Calculated properties

When Sr2LaNbO6 (space group No. 25) (-1.5% biaxial strain in the (001) plane) is calculated with GGA-PBEsol, the d_max from O to its first coordination shell is 2.351 Å and the εzz (z normal to the (001) plane) is 1.834 %. When HfTi3O8 (space group No. 65) (-0.75% biaxial strain in the (010) plane) is calculated with GGA-PBEsol, the d_max from O to its first coordination shell is 2.061 Å and the εzz (z normal to the (010) plane) is 0.251 %. We ran GGA-PBE on Na4SnO4 (space group No. 2) (-2% uniaxial strain along [001]) and found that its d_max from O to its first coordination shell is 2.007 Å and its mean strain normal to the load axis is 0.629 %. We ran GGA-PBE on InGaO3 (space group Cm) (-3.6% uniaxial strain along [010]) (remark: doubtful: the result may have an error that comes from the set-up or the analysis) and found that its d_max from O to its first coordination shell is 2.189 Å. When orthorhombic-I HfO2 (space group Pbca) (+1.6% biaxial strain in the (100) plane) is calculated with GGA-PBEsol, the d_max from O to its first coordination shell is 2.220 Å and the εzz (z normal to the (100) plane) is -1.417 %. When La2YLuO6 (space group P21/c) (+1% biaxial strain in the (001) plane) is calculated with GGA-PBE, the d_max from O to its first coordination shell is 2.555 Å and the εzz (z normal to the (001) plane) is -1.000 %. We ran GGA-PBE on Ga3AlO6 (space group Cm) (+3% biaxial strain in the (001) plane) and found that its d_max from O to its first coordination shell is 2.139 Å and its εzz (z normal to the (001) plane) is -1.514 %. When Rb6GaAlO6 (space group No. 8) (-3.6% biaxial strain in the (001) plane) is calculated with GGA-PBE, the d_max from O to its first coordination shell is 1.967 Å and the εzz (z normal to the (001) plane) is 4.470 %. We ran GGA-PBEsol on SiCO4 (space group No. 5) (at 2.5 GPa) and found that its d_max from O to its first coordination shell is 1.614 Å and its relative volume variation is -8.807 %. We ran GGA-PBE on VTiNbO6 (space group No. 8) (+3% biaxial strain in the (001) plane) and found that its d_max from O to its first coordination shell is 2.195 Å and its εzz (z normal to the (001) plane) is -3.449 %. When K2TaNbO6 (space group No. 6) (+1.5% uniaxial strain along [001]) is calculated with GGA-PBEsol, the d_max from O to its first coordination shell is 2.161 Å and the mean strain normal to the load axis is -0.388 %. When GeO2 (space group C2221) (+1% biaxial strain in the (001) plane) is calculated with GGA-PBEsol, the d_max from O to its first coordination shell is 1.756 Å and the εzz (z normal to the (001) plane) is -0.249 %. We ran r²SCAN on In3Cu5O4 (space group No. 5) (-1% biaxial strain in the (001) plane) and found that its d_max from O to its first coordination shell is 1.869 Å and its εzz (z normal to the (001) plane) is 2.109 %. We ran GGA-PBE on Y2TaNbO8 (space group No. 21) and found that its d_max from O to its first coordination shell is 2.165 Å. When Hf2ZrO6 (space group Immm) (at 3 GPa) is calculated with r²SCAN, the d_max from O to its first coordination shell is 2.194 Å and the relative volume variation is -1.076 %. We ran GGA-PBEsol on CdCu3O4 (space group No. 6) (+1.2% biaxial strain in the (001) plane) and found that its d_max from O to its first coordination shell is 2.180 Å and its εzz (z normal to the (001) plane) is -1.786 %. We ran GGA-PBE on HfNbIr2O8 (space group No. 12) (-1% uniaxial strain along [001]) and found that its d_max from O to its first coordination shell is 2.108 Å and its mean strain normal to the load axis is 0.417 %. When monoclinic LaTaO4 (space group P21/c) (+0.75% uniaxial strain along [100]) is calculated with GGA-PBEsol, the d_max from O to its first coordination shell is 2.035 Å and the mean strain normal to the load axis is -0.148 %. When SrPbTi2O6 (space group No. 25) is calculated with r²SCAN, the d_max from O to its first coordination shell is 1.998 Å. When brookite TiO2 (space group Pbca) is calculated with r²SCAN, the d_max from O to its first coordination shell is 2.053 Å. When Cd2Sc2InGaO8 (space group No. 12) (-1% biaxial strain in the (010) plane) is calculated with GGA-PBE, the d_max from O to its first coordination shell is 2.219 Å and the εzz (z normal to the (010) plane) is 0.853 %. We ran r²SCAN on Ca2Cr2O5 (space group Pbam) (-1% biaxial strain in the (001) plane) (remark: not the ground state) and found that its d_max from O to its first coordination shell is 1.976 Å and its εzz (z normal to the (001) plane) is 0.733 %. When SiO2 (space group No. 33) (+1.6% uniaxial strain along [001]) is calculated with GGA-PBEsol, the d_max from O to its first coordination shell is 1.620 Å and the mean strain normal to the load axis is -0.086 %. We ran GGA-PBEsol on SrPbHf2O6 (space group Amm2) (-0.8% uniaxial strain along [010]) and found that its d_max from O to its first coordination shell is 2.139 Å and its mean strain normal to the load axis is 0.160 %.